Simulation summary

Formula  Symmetry  System  Method  Remark  Result
HfScN  P-6m2  -  DFT-r2SCAN  -  resistivity from phonons at 300 K (in the basal plane) 32.03 μΩ cm; resistivity from phonons at 300 K (along c) 43.22 μΩ cm; electron-phonon coupling constant λ 0.177; electrons' mean free path at 300 K 9.190 nm
MgScIrRh  F-43m  -  DFT-PBEsol  -  elastic constant C44 82.43 GPa; Drude plasma energy (mean over directions) 6.472 eV; resistivity times mean free path, ρλ (mean over directions) 9.056 10⁻¹⁶ Ω m²; Poisson's ratio (Hill average) 0.298; longitudinal speed of sound in a polycrystal 5.068 km/s; transverse speed of sound in a polycrystal 2.719 km/s
InSbSSe2  P3m1  -  r2SCAN+D3(BJ)  -  calculated band gap 0.64 eV
Pb5SrTe6  C2/m  -  DFT-PBEsol  -  energy of formation -0.59 eV/atom
K2PoI6  I4/m  -  PET-MAD-S 1.6 (machine-learned potential)  without LO-TO splitting  top optical phonon 144 cm-1
MnCuAs  P4/nmm  -2% biaxial strain in the (001) plane  DFT-PBEsol  not the ground state  calculated band gap 0.00 eV
Al4W3  I4/mmm  on the lattice of W3Si4  DFT-PBEsol  -  density of states within about 0.2 eV of the Fermi level 0.676 states/eV per atom
FeMn4  I4/m  at 4 GPa  DFT-PBEsol  -  change in volume -1.818 %
MgCa4Te5  Immm  -1% biaxial strain in the (001) plane  DFT (LDA)  -  volume 29.1 Å³/atom
CdZnMg2Te4  Pm  -  DFT (LDA)  doubtful  mean electronic relative permittivity 7.129; long-wavelength refractive index (mean over directions) 2.670
TlCdBiCl6  P312  -  DD-r2SCANH  -  calculated band gap 5.64 eV
GaBiO3  Pcca  +1.5% biaxial strain in the (010) plane, other dimensions held  PET-OMAD-S (machine-learned potential)  -  energy relative to the unstrained cell 3.636 meV/atom; mean in-plane stress, positive in tension 2.717 GPa
Ru4CoNi5  P2/m  -  rVV10  doubtful: it includes the strain energy of another functional's geometry  energy of mixing from Ru2Co3 and Ru2Ni3 in the R-3m structure 2.299 meV/atom
NaLiAl2Se4  I-4  -  DFT (LDA)  -  hole mass (harmonic mean over directions) 0.594 m_e
eta-Hf3N2  R-3m  -  PET-OMat-S (machine-learned potential)  -  volume 14.0 Å³/atom
Zn3S2Te  I-4m2  -1% uniaxial strain along [001]  Stillinger-Weber (force field)  -  volume 22.7 Å³/atom